[r2SCAN+U] Cs2FeO4 (Pnma): mean atomic volume = 21.0 Å^3/atom
[DFT-r2SCAN] Y3ScO6 (Ia-3): electronic dielectric permittivity εel (r2SCAN meta-GGA) = 3.89
[DFT-r2SCAN] Ta3TiC2N2 (R-3m): minimum over directions of the r2SCAN phonon-limited resistivity ρ at 300 K = 36.08 micro-ohm cm, ρ_max/ρ_min over crystal directions in r2SCAN = 1.09, electrical resistivity due to phonon scattering at 77 K, calculated with Ziman's formula and the r2SCAN functional = 6.67 micro-ohm cm, temperature coefficient of the phonon-limited resistivity at 300 K in r2SCAN = 0.371 % per K, r2SCAN Drude scattering time τ at 300 K = 2.1 fs, ħω_p (r²SCAN) = 7.81 eV
[strained cells' stresses (r2SCAN+rVV10)] Ag3Ge2Si3P6 (I-43m), temperature: 900, bands: hse06, carriers: electrons, doping: 19: longitudinal elastic stiffness given to AMSET = 144 GPa
[HSEsol] Sc2CuLiO2Se2 (P-4m2): net spin moment = 0.00 Bohr magnetons per atom
[r2SCAN+rVV10] Ga2CdSiN4 (Pmn2_1): mean atomic volume = 11.5 Å^3/atom
[DFT-r2SCAN] Ti2SiC (P63/mmc), (10-11) surface: electron work function = 4.29 eV
[DFT-PBEsol] BaPt2Au (R-3m), (0001) surface: specific surface energy = 0.81 J m⁻²
[r2SCAN+rVV10] Bi3LiS5(001) slab (C2/m): specific surface energy = 0.48 J m⁻²
[Meep, on r2SCAN] WTiSi4 (F222): wire-grid polarizer extinction ratio at 365 nm = 53.2 dB, wire grid polarizer transmission (365 nm) = 59 %
[G0W0@r2SCAN] Cu3Ge (P6_3/mmc): τe at 2 eV (G₀W₀) = 16.6 fs, inelastic mean free path (IMFP) of 2 eV electrons from G₀W₀ = 15.0 nm, inelastic mean free path (IMFP) of 5 eV electrons from G₀W₀ = 3.7 nm, inelastic lifetime τ of 2 eV holes in the G0W0 approximation = 17.8 fs, hole λ_inel (2 eV, G₀W₀) = 4.7 nm
[DFT-r2SCAN] Ta4Ti3Ca5N12 (P-3m1): formation enthalpy = -1.54 eV atom⁻¹
[AMSET without the carriers' screening of phonons (r2SCAN's bands fitted to HSE06's, with spin-orbit coupling)] MgHgSi2As4 (I-4): relative contribution of polar optical phonons to hole scattering in the pure crystal at 300 K = 97 %, AMSET peak σS² along the most favorable axis divided by σS² along the least favorable axis at equal p-type doping and 300 K = 1.1, (S²σ)_max for hole doping along the highest-PF axis (AMSET, T = 300 K) = 15.8 μW/(cm K²), electrical conductivity σ computed with AMSET for 10¹⁹ cm⁻³ hole doping at 300 K = 111 S/cm, μh (p = 10¹⁹ cm⁻³, 300 K, AMSET) = 69 cm²/(V s)
[DFT-r2SCAN] Nd3GeS2(010) slab (Immm): specific surface energy = 0.71 J m⁻²
[derived from harmonic phonons (r2SCAN+U, with PBEsol+U's Born charges)] MoCrF6 (R-3): r2SCAN+U lattice heat capacity per unit volume at 298 K in the harmonic approximation = 2.60 MJ/(m³·K)
[DFT-r2SCAN] BeHf3B5 (P-62m): net spin moment = 0.00 Bohr magnetons per atom
[DFT-r2SCAN] ordered W0.5Mo1.5N3 (P6_3/mcm): formation enthalpy = -0.57 eV atom⁻¹
[DFT-r2SCAN] ZnSc2S4 (Fd-3m): net spin moment = 0.00 Bohr magnetons per atom
[DFT-r2SCAN] Ca2TaSi6N11 (P4bm), (111) surface (remark: may be polar): specific surface energy = 1.96 J m⁻²
[r2SCAN+rVV10] CdHg2MgS4 (I-42m): bulk modulus = 62 GPa
[DFT-r2SCAN] TaCu3Te4 (P-43m): shear modulus = 23 GPa, Young's modulus = 56 GPa
[DFT (LDA)] AlCo2Ge2 (P3m1): crystallographic density Dx = 7.58 g/cm^3, signed distance to the hull of all other phases (positive above) = -5 meV/atom, DOS at EF = 0.33 per eV per atom
[DFT-r2SCAN] Ga2Ag2TeS3 (C2): κ_lat along the a axis at 300 K from the phonon Boltzmann equation in r2SCAN = 0.68 W/m-K, lattice thermal conductivity along the b axis at 300 K (BTE, r2SCAN) = 0.57 W/m-K, lattice thermal conductivity along [001] at 300 K obtained by solving the BTE with r2SCAN force constants = 0.71 W/m-K, MFP below which phonons contribute 50% of κ_lat at 300 K (r²SCAN, BTE) = 6.6 nm, Tr(κL)/3 of the isotopically pure material at 300 K (BTE, r2SCAN functional) = 0.65 W/m-K, Γ_4ph/Γ_total of heat-carrying phonons at 300 K (r2SCAN, BTE) = 24.4 %
[r2SCAN+rVV10] rocksalt HfC (Fm-3m): net spin moment = 0.00 Bohr magnetons per atom